DFT results

- Ba2SrCaTi4O12 (I4/mmm), -3% biaxial strain in the (110) plane, other dimensions held: DFT (PBEsol) mean distance to the nearest neighbour 2.065 Å, shortest distance from Ca to its first shell of neighbours 2.605 Å, longest distance from Ca to its first shell of neighbours 2.936 Å
- TaWMoS6, 2D sheet, -1.2% biaxial strain in its plane: PET-OMAD-S (machine-learned potential) energy relative to the unstrained cell 4.207 meV/atom, mean in-plane stress, positive in tension -1.956 N/m
- Pb2ZrHfO6 (Pmm2), +2% biaxial strain in the (001) plane, other dimensions held: rSCAN calculated band gap 2.58 eV
- delta-WN (P-6m2), -1% uniaxial strain along [1-100]: DFT (PBEsol) density of states within about 0.2 eV of the Fermi level 0.497 states/eV per atom, mean Fermi velocity 7.243 10⁵ m/s, energy relative to the unstrained cell 1.739 meV/atom, uniaxial stress, positive in tension -5.552 GPa
- GdMnIn4 (Cmcm): PBE+U largest spin moment on one atom 7.010 μB
- SnSiC2 (P-6m2): rev-vdW-DF2 calculated band gap 0.00 eV
- InGaAl2O6 (R3): DFT (PBEsol) (remark: without LO-TO splitting) highest zone-center phonon 684 cm-1
- Cd7HgS8 (Cm): PBEsol+D3 (remark: doubtful: it includes the strain energy of another functional's geometry) formation energy -0.64 eV/atom
- Ni4GePt (P-6m2): SevenNet-l3i5 (machine-learned potential) formation energy -0.08 eV/atom
- FeIrMn2 (Fm-3m), +0.5% uniaxial strain along [001]: DFT (PBE) density of states within about 0.2 eV of the Fermi level 0.876 states/eV per atom, mean Fermi velocity 3.209 10⁵ m/s, spin polarisation near the Fermi level 81.32 %, largest spin moment on one atom 2.663 μB, energy relative to the unstrained cell 0.073 meV/atom, uniaxial stress, positive in tension 0.472 GPa
- rhodochrosite (manganous carbonate) (R-3c), +1.5% shear strain between [0001] and [11-20]: DFT (PBE) (remark: not the ground state) magnetic moment 1.00 μB/atom
- Zr3Mo3Si2 (R32), -1% biaxial strain in the (0001) plane: PET-OMAD-S (machine-learned potential) volume 16.4 Å³/atom
- Ni3Sb (P63/mmc): DFT (PBE) density of states within about 0.2 eV of the Fermi level 0.829 states/eV per atom, energy relative to the Pmmn structure 13.94 meV/atom
- GeTa4C4Sn (P3m1): WC density of states within about 0.2 eV of the Fermi level 0.294 states/eV per atom
- double perovskite Cs2AgAsCl6 (Fm-3m), +1.2% uniaxial strain along [001]: DFT (PBE) energy relative to the unstrained cell 0.219 meV/atom, uniaxial stress, positive in tension 0.227 GPa
- Cd3SSe2 (Cm), -1% uniaxial strain along [001]: DFT (r2SCAN) electron effective mass 0.12 m_e